At the r2SCAN+rVV10 level, Ge(100)-(2×1) with one Cl on each dimer atom and adsorbed ClF3 (coverage 0.78 per nm², reacted: split into Cl (on Ge) and 3 × F (on Ge), 3 Cl-F bonds opened) (remark: not checked against measurements; other products may be lower) shows a reactive adsorption energy relative to the gas-phase molecule (negative = exothermic) of -7.73 eV.
According to HSE06-D3//r2SCAN+rVV10, EtSH adsorbed on bare β-Ga2O3(010) (coverage 0.73 per nm², reacted: split into C2H5S (on Ga) and H (on O), 1 S-H bond opened) (remark: not checked against measurements; the surface is metastable, as it has a lower form; other products may be lower) has a reactive adsorption energy relative to the gas-phase molecule (negative = exothermic) of -3.06 eV.
At the RPBE-D3//r2SCAN+rVV10 level, ClF3 adsorbed on low-cristobalite SiO2(101) with a surface Si–CH3 density of 4.9 nm⁻² (coverage 0.61 per nm², reacted: split into FCl (unbound), CH3F (with CH3 from the surface, unbound) and F (on Si), 2 Cl-F bonds opened) (remark: not checked against measurements; other products may be lower) shows a reactive adsorption energy relative to the gas-phase molecule (negative = exothermic) of -4.60 eV.
At the r2SCAN+rVV10 level, Hf(NMe2)4 adsorbed on TiN(111), with a full layer of O in the places of the next N, and H on one O in three (coverage 0.62 per nm², reacted: HfC8H27N4 (with H3 from the surface, on O)) (remark: not checked against measurements; an idealized termination; other products may be lower) shows a reactive adsorption energy relative to the gas-phase molecule (negative = exothermic) of -3.11 eV.
At the r2SCAN+rVV10 level, H2/(2×2)-O/Ir(111) with a quarter monolayer of fcc-site O (coverage 0.98 per nm², reacted: split into 2 × H (on Ir), 1 H-H bond opened) (remark: not checked against measurements) shows a reactive adsorption energy relative to the gas-phase molecule (negative = exothermic) of -0.89 eV.
According to RPBE-D3//r2SCAN+rVV10, HCl adsorbed on bare Si(100), with buckled dimers (p(2×2)) (coverage 0.85 per nm², reacted: split into Cl (on Si) and H (on Si), 1 Cl-H bond opened) (remark: the same calculation in r2SCAN+rVV10 missed its lab check; other products may be lower) has a reactive adsorption energy relative to the gas-phase molecule (negative = exothermic) of -2.52 eV.
According to rev-vdW-DF2, XeF2 on unpassivated RuAl(110) (coverage 1.00 per nm², reacted: split into Xe (on Ru), F (on Al) and F (on Al and Ru), 2 Xe-F bonds opened) (remark: the same calculation in r2SCAN+rVV10 missed its lab check) has a reactive adsorption energy relative to the gas-phase molecule (negative = exothermic) of -5.89 eV.
According to r2SCAN+rVV10, GeH4 adsorbate on the clean (111) surface of rhodium (coverage 1.01 per nm², reacted: split into GeH (on Rh) and 3 × H (on Rh), 3 Ge-H bonds opened) (remark: this method missed its lab check) has a reactive adsorption energy relative to the gas-phase molecule (negative = exothermic) of -3.99 eV.
According to ωB97M-V//r2SCAN+rVV10, SiH(NMe2)3 adsorbed on amorphous InGaZnO4 with 6.9 OH per nm² (coverage 0.86 per nm², reacted: split into SiC6H18N3 (on O) and H (on Ga), 1 Si-H bond opened) (remark: not checked against measurements; one small patch, and a learned potential made the glass; the surface is metastable, as it has a lower form; other products may be lower) has a reactive adsorption energy relative to the gas-phase molecule (negative = exothermic) of -2.36 eV.
According to RPBE-D3//r2SCAN+rVV10, AlMe2Cl adsorbed on hydroxylated wurtzite ZnO(0001), with 5.6 bridging OH per nm² (coverage 0.92 per nm², reacted: split into AlC2H6 (on O) and Cl (on Zn), 1 Al-Cl bond opened) (remark: not checked against measurements; the slab has an unscreened polarization field; counts from the monomer, though the vapour can be largely dimers; other products may be lower) has a reactive adsorption energy relative to the gas-phase molecule (negative = exothermic) of -3.71 eV.
According to rev-vdW-DF2//r2SCAN+rVV10, CF2 on rutile TiO2(110) with a fluorinated surface of 5.2 terminal and 5.2 bridging F per nm² (coverage 0.87 per nm², reacted: CF4 (with F2 from the surface, unbound)) (remark: not checked against measurements; electrons probably enter the slab's conduction band, so it's sensitive to the cell and method; depends on the slab's thickness; the surface is metastable, as it has a lower form; other products may be lower) has a reactive adsorption energy relative to the gas-phase molecule (negative = exothermic) of -1.51 eV.
At the vdW-DF2 level, Si(nPr)Cl3 adsorbed on bare Co(0001) (coverage 1.19 per nm², reacted: split into SiC3H7Cl (on Co) and 2 × Cl (on Co), 2 Si-Cl bonds opened) (remark: the same calculation in r2SCAN+rVV10 missed its lab check; other products may be lower) shows a reactive adsorption energy relative to the gas-phase molecule (negative = exothermic) of -1.22 eV.
According to HSE06-D3//r2SCAN+rVV10, trisilylamine adsorbed on bare Si0.5Ge0.5(100), with buckled dimers (p(2×2)) (coverage 0.82 per nm², reacted: split into SiH3 (on Ge) and Si2NH6 (on Si), 1 Si-N bond opened) (remark: the same calculation in r2SCAN+rVV10 missed its lab check; one random arrangement of the alloy; other products may be lower) has a reactive adsorption energy relative to the gas-phase molecule (negative = exothermic) of -2.35 eV.
At the rev-vdW-DF2 level, TiCl4 adsorbed on bare W(110) (coverage 0.88 per nm², reacted: split into TiCl2 (on W) and 2 × Cl (on W), 2 Ti-Cl bonds opened) (remark: the same calculation in r2SCAN+rVV10 missed its lab check; other products may be lower) shows a reactive adsorption energy relative to the gas-phase molecule (negative = exothermic) of -3.61 eV.
According to rev-vdW-DF2//r2SCAN+rVV10, HCl on AlN(0001) where there are three F to every four outermost Al atoms (coverage 1.00 per nm², reacted: split into Cl (on Al) and H (on F), 1 Cl-H bond opened) (remark: not checked against measurements; the slab has an unscreened polarization field; other products may be lower) has a reactive adsorption energy relative to the gas-phase molecule (negative = exothermic) of -1.07 eV.
According to r2SCAN+rVV10, SiMe3(OMe) adsorbed on bare α-MoO3(010) (coverage 0.77 per nm², reacted: its Si on 1 O, rearranged, and in the adsorbate 1 Si-C bond opened and 1 C-O bond formed) (remark: not checked against measurements; electrons probably enter the slab's conduction band, so it's sensitive to the cell and method; other products may be lower) has a reactive adsorption energy relative to the gas-phase molecule (negative = exothermic) of -0.92 eV.